Calculated properties

compound; case; functional; remark; ΔE vs. bulk rutile (P42/mnm) + free HCl at 0 K [meV per cation]; excess energy of the underlying bulk polymorph over bulk rutile (P42/mnm) [meV per cation]
substrate-free ultrathin film of anatase-type TiO2 (parent space group I41/amd, (112) orientation, 6 cation layers); with 1 adsorbed HCl per face in a 29 Å² surface unit cell; r²SCAN on r²SCAN+rVV10 geometries; "not checked against measurements; these methods wrongly put other TiO2 phases below rutile"; 66.4; -42.5